- N3≡Si• dangling bond near the Si$_3$N$_4$/Al$_{0.25}$Ga$_{0.75}$N polar-face interfaces, 1.0 Å into the amorphous Si3N4 from interface 2, the N face, (000-1), of Al0.25Ga0.75N against Si3N4, total charge 0, reaction: among the atoms of Si• + HCl, a step that breaks N-Si and Si-H and forms N-H and Si-Cl: r²SCAN (remark: one path at one site in one model; a more direct path may be much lower; not checked against measurements) ΔE‡ (forward) 1.17 eV
- Ca$_2$ZrO$_4$ in the Ruddlesden-Popper structure, (001) film at 0% biaxial strain, space group Pbca, the ideal Ruddlesden-Popper cell's axes a ≤ b: PBEsol (remark: the same calculation in r2SCAN+rVV10 missed its lab check; r2SCAN+rVV10 missed a lab check of how strain shifts anatase's soft mode) soft-mode frequency (E ∥ a) 90 cm-1, frequency of the soft mode polarized along b 90 cm-1, frequency of the c-polarised soft phonon 198 cm-1, soft-mode dielectric strength normalised to the sum over all polar phonons (E ∥ a) 0.14, soft-mode fraction of the ionic dielectric constant along b 0.14, Δε$_{soft}$/ε$_{ion}$ along c 0.33
- gaseous Ta(SH)⁻, quartet, anion of: (sulfanyl)tantalum: ωB97X-D3(BJ) stockholder (Hirshfeld) charge on Ta -0.62 e, Hirshfeld charge q(SH) -0.38 e, Ta Hirshfeld spin population 2.90, Hirshfeld spin population on the sulfanyl ligand 0.10
- diamond-cubic Ge (space group Fd$\bar{3}$m, cubic), B$_{Ge}$, charge -1, no free-carrier scattering, 1e20 defects/cm³: r2SCAN + T-matrix and Boltzmann transport (remark: this method missed its lab check on dopants that give free carriers) mean phonon-defect scattering rate at 0.5 THz (force-constant perturbation only) 0.0021 ns⁻¹, mean phonon-defect scattering rate at 1 THz (force-constant perturbation only) 0.043 ns⁻¹, mean phonon-defect scattering rate at 1.5 THz (force-constant perturbation only) 0.41 ns⁻¹, mean phonon-defect scattering rate at 2 THz (force-constant perturbation only) 5.8 ns⁻¹, mean phonon-defect scattering rate at 3 THz (force-constant perturbation only) 39 ns⁻¹, mean phonon-defect scattering rate at 4 THz (force-constant perturbation only) 35 ns⁻¹
- gas-phase dissociative ionization e⁻ + SiMe3F → SiMe3⁺ + F + 2 e⁻: r2SCAN-D4//ωB97X-D3(BJ) (remark: not checked against measurements) thermochemical threshold at 0 K 13.01 eV
- reactant complex of the gas-phase reaction Al(CH3CH(CH3)O)(CH3)2 + cyclo[NHSiH2NHSiH2] → Al(cyclo[NSiH2NHSiH2])(CH3CH(CH3)O)(CH3) + CH4, singlet; second reactant: a molecular model of a silazane ring of two Si; surface modeled: silicon nitride: ωB97X-D3(BJ) d(H–C) for the bond formed by the reaction 3.33 angstrom, Mayer bond order (MBO) of the H–C bond created during the reaction 0.00
- the reaction CH3OH* → CH2OH* + H* on Mo(321): harmonic transition-state theory on r2SCAN+rVV10//rev-vdW-DF2 (remark: the same calculation in rev-vdW-DF2 missed its lab check on barriers) 200 °C forward rate constant, log10(k/s⁻¹) 6.4, 300 °C forward rate constant, log10(k/s⁻¹) 7.4, 400 °C forward rate constant, log10(k/s⁻¹) 8.1, 300 °C reverse rate constant per site at unit coverages, log10(k/s⁻¹) 0.0, log10 of the reactive sticking coefficient at 300 °C 0.0
- the reaction Ir(acac)3* → Ir(acac)2* + acac* on Ir(111) precovered with 1.9 acac per nm², 1.61 nm² cell, acac: acetylacetonate: RPBE//rev-vdW-DF2 (remark: the barrier may be too high, as the path starts above the reactants' lowest state; DFT didn't follow the whole path; the reactant is unbound in this method, so this means little) activation energy from the adsorbed reactant 5.53 eV
- amorphous AlF3, reaction Al(NMe2)* + F* + Ga(NMe2)3(g) → Al(NMe2)2* + GaF(NMe2)2(g) at a top Al atom (originally bonded to 5 F), 1.39 nm² cell: ωB97M-V//r2SCAN+rVV10 (remark: not checked against measurements; one site of one small amorphous model) reaction energy of the ligand's uptake -0.08 eV
- (2×1)-reconstructed Si$_{0.5}$Ge$_{0.5}$(100) with each dimer atom capped by a single H, F atom (in F4S, which has no bond to the surface; bonded to S; F-S 1.69 Å; one of 2 alike) of reacted SF6 (split into F4S (with no bond to the surface) and 2 × F (on Si)), coverage 0.82 per nm²: HSE06 ΔSCF on r2SCAN+rVV10 geometries (remark: not checked against measurements; one random arrangement of the alloy; other products may be lower; less sure, as electrons probably drifted into a level that the hole pulls down) F 1s core-level shift with respect to S-bound F in gaseous SF$_6$ -4.34 eV
- O-deficient site (V_O) with 2 H added, close to the a-Al$_2$O$_3$/a-InGaZn$_4$O$_7$ interface, 2.2 Å into the amorphous InGaZn4O7 from interface 1: HSE06 (remark: one site in one model; a lower structure may be missing; not checked against measurements) total binding energy with respect to 2 isolated H atoms (positive = stable), with the charge state held at +2 5.96 eV
- methyl-functionalized amorphous SiO$_2$ (model of SiOCH) with 2.8 Si-CH$_3$/nm² and 1.4 OH/nm², reaction O-H* + RuCp2 → O-Ru(C5H5)* + CpH (RuCp2 = bis(cyclopentadienyl)ruthenium) at a full inhibitor layer of acetic acid (bound by AcOH + OH* → C2H3O2* + H2O; 0.7 per nm²), 1.45 nm² cell: HSE06-D3(BJ)//r2SCAN+rVV10 (remark: not checked against measurements; one patch of a glass that a learned potential made; the slab may have a lower form) transition-state energy referenced to the reactants at infinite separation 2.09 eV, activation barrier relative to the adsorbed state 2.74 eV, change in transition-state energy due to the inhibitor (inhibited − uninhibited, most favorable site on each) 0.63 eV, reaction energy before product desorption, relative to the separated reactants 1.30 eV, ΔE, separated reactants → separated products 2.60 eV